DFT results

Compound, Symmetry, Case, Theory, Electronic DOS in a window of about ±0.4 eV centered on the Fermi energy [states/eV per atom]
La₂Ir₂Ni, No. 12, "neutral vacancy on the iridium sublattice, 30-atom cell", hybrid DFT (HSE06), 0.449